Relaxed structures from a DFT study of Mg on C's site next to Sn on C's site in C (Fd-3m)

They can include metastable forms, forms that only their symmetry keeps from distorting, and reference structures, such as a clean host or a free molecule. Many lattices were held, and may come from another functional. Learned potentials proposed many of the starting structures, and made any amorphous part.

A supercell with the defect (214 C, 1 Mg and 1 Sn atoms), relaxed in r2SCAN:
216
Lattice="0 0 10.6793 0 -10.6793 0 10.6793 0 0" pbc="T T T"
C 4.09 -6.76 0.207
C 0.437 -10.244 0.444
C 4.007 -10.242 0.432
C 7.573 -10.243 0.438
C 2.216 -8.467 0.435
C 5.827 -8.497 0.405
C 9.319 -8.482 0.437
C 0.374 -6.741 0.415
C 7.572 -6.676 0.432
C 5.797 -4.885 0.435
C 9.342 -4.897 0.446
C 7.574 -3.107 0.443
C 4.071 -3.044 0.415
C 2.227 -1.332 0.446
C 5.812 -1.309 0.437
C 9.34 -1.331 0.449
C 0.435 -3.105 0.477
Sn 2.486 -5.156 0.707
C 4.968 -7.637 1.23
C 3.101 -9.363 1.321
C 6.691 -9.361 1.323
C 10.205 -9.371 1.335
C 1.251 -7.62 1.342
C 8.447 -7.57 1.33
C 6.693 -5.771 1.321
C 10.212 -5.786 1.336
C 8.456 -3.997 1.336
C 4.95 -3.921 1.342
C 3.116 -2.203 1.336
C 6.701 -2.195 1.335
C 10.217 -2.207 1.34
C 1.327 -0.447 1.336
C 4.9 -0.438 1.33
C 8.454 -0.444 1.334
C 1.212 -3.882 1.511
Mg 3.791 -6.46 2.01
C 2.213 -10.242 2.226
C 5.788 -10.234 2.219
C 9.33 -10.243 2.225
C 0.394 -8.497 2.223
C 3.992 -8.51 2.211
C 7.564 -8.458 2.219
C 5.841 -6.662 2.211
C 9.331 -6.677 2.227
C 7.572 -4.882 2.226
C 5.827 -3.064 2.223
C 9.332 -3.104 2.236
C 0.434 -1.322 2.236
C 4.007 -1.322 2.227
C 7.574 -1.32 2.225
C 1.987 -6.758 2.308
C 0.375 -4.865 2.29
C 4.088 -4.657 2.308
C 2.195 -3.044 2.29
C 1.307 -9.366 3.12
C 4.893 -9.349 3.112
C 8.446 -9.346 3.114
C 6.679 -7.563 3.112
C 10.208 -7.573 3.123
C 8.447 -5.78 3.12
C 6.696 -3.976 3.12
C 4.903 -2.199 3.123
C 8.453 -2.212 3.121
C 3.11 -0.438 3.12
C 6.676 -0.437 3.114
C 10.222 -0.443 3.121
C 3.012 -7.637 3.187
C 1.252 -5.792 3.17
C 4.967 -5.681 3.187
C 10.187 -3.997 3.158
C 3.122 -3.921 3.169
C 1.327 -2.178 3.158
C 0.429 -10.242 4.013
C 4 -10.234 4.008
C 7.56 -10.23 4.003
C 2.185 -8.496 4.046
C 9.329 -8.458 4.007
C 5.777 -8.447 3.996
C 0.394 -6.673 4.046
C 7.564 -6.669 4.008
C 2.215 -4.885 4.016
C 5.827 -4.855 4.046
C 9.318 -4.888 4.031
C 0.433 -3.103 4.026
C 4.003 -3.064 4.046
C 7.572 -3.099 4.013
C 2.218 -1.309 4.031
C 5.788 -1.32 4.007
C 9.341 -1.331 4.011
C 3.991 -6.661 4.06
C 3.104 -9.36 4.91
C 6.67 -9.34 4.89
C 10.223 -9.347 4.897
C 1.306 -7.569 4.916
C 4.893 -7.562 4.899
C 8.446 -7.565 4.896
C 3.101 -5.771 4.913
C 6.69 -5.774 4.91
C 10.205 -5.785 4.921
C 1.328 -3.997 4.906
C 4.9 -3.976 4.916
C 8.448 -3.998 4.91
C 3.116 -2.195 4.921
C 6.677 -2.213 4.897
C 10.229 -2.22 4.909
C 1.328 -0.439 4.91
C 4.895 -0.437 4.896
C 8.451 -0.442 4.897
C 2.218 -10.243 5.792
C 5.784 -10.23 5.779
C 9.34 -10.237 5.786
C 0.429 -8.463 5.792
C 4 -8.458 5.783
C 7.56 -8.454 5.779
C 2.212 -6.676 5.792
C 5.788 -6.669 5.783
C 9.329 -6.676 5.793
C 0.437 -4.894 5.794
C 4.007 -4.882 5.792
C 7.573 -4.888 5.792
C 2.224 -3.107 5.794
C 5.794 -3.099 5.791
C 9.345 -3.112 5.795
C 0.442 -1.336 5.795
C 4.006 -1.32 5.793
C 7.567 -1.33 5.786
C 1.328 -9.36 6.668
C 4.895 -9.346 6.666
C 8.451 -9.347 6.671
C 3.11 -7.57 6.667
C 6.676 -7.564 6.666
C 10.222 -7.571 6.673
C 1.327 -5.786 6.676
C 4.9 -5.78 6.667
C 8.454 -5.785 6.674
C 3.117 -3.997 6.676
C 6.69 -3.998 6.668
C 10.235 -4.005 6.683
C 1.335 -2.226 6.683
C 4.901 -2.212 6.673
C 8.459 -2.223 6.679
C 3.115 -0.444 6.674
C 6.677 -0.442 6.671
C 10.232 -0.449 6.679
C 4.006 -10.243 7.549
C 2.218 -8.482 7.538
C 5.788 -8.458 7.548
C 7.573 -6.676 7.549
C 5.812 -4.887 7.538
C 0.442 -10.245 7.565
C 7.567 -10.237 7.559
C 9.341 -8.462 7.56
C 0.435 -6.687 7.551
C 4.008 -6.677 7.551
C 2.227 -4.897 7.561
C 9.34 -4.899 7.56
C 0.452 -3.122 7.576
C 4.017 -3.104 7.551
C 7.576 -3.112 7.565
C 2.23 -1.331 7.559
C 5.792 -1.331 7.56
C 9.349 -1.339 7.568
C 3.116 -9.371 8.425
C 10.229 -9.359 8.449
C 6.677 -9.347 8.442
C 1.327 -7.608 8.407
C 4.903 -7.573 8.428
C 8.453 -7.571 8.441
C 3.116 -5.786 8.432
C 6.701 -5.785 8.425
C 10.217 -5.79 8.437
C 4.938 -3.997 8.407
C 3.12 -2.208 8.437
C 6.689 -2.22 8.449
C 4.901 -0.443 8.441
C 1.348 -4.018 8.465
C 8.464 -4.005 8.455
C 10.242 -2.233 8.462
C 1.335 -0.454 8.455
C 8.459 -0.449 8.452
C 2.224 -10.244 9.336
C 5.794 -10.242 9.328
C 9.345 -10.245 9.34
C 0.433 -8.477 9.332
C 4.004 -8.497 9.293
C 7.572 -8.463 9.328
C 2.196 -6.741 9.274
C 5.827 -6.673 9.293
C 9.332 -6.687 9.333
C 0.435 -4.927 9.334
C 4.071 -4.866 9.274
C 7.574 -4.894 9.336
C 2.258 -3.105 9.334
C 5.807 -3.103 9.332
C 4.017 -1.322 9.333
C 7.576 -1.336 9.34
C 9.357 -3.122 9.351
C 0.452 -1.347 9.351
C 1.213 -5.962 10.112
C 3.292 -3.883 10.112
C 1.328 -9.356 10.227
C 4.9 -9.366 10.206
C 8.448 -9.36 10.227
C 3.123 -7.62 10.151
C 6.696 -7.57 10.205
C 10.187 -7.608 10.226
C 4.95 -5.792 10.151
C 8.456 -5.787 10.226
C 6.687 -3.998 10.227
C 10.245 -4.018 10.247
C 1.348 -2.236 10.247
C 4.938 -2.178 10.226
C 8.464 -2.226 10.234
C 10.235 -0.454 10.234
C 3.117 -0.447 10.226
C 6.69 -0.439 10.227
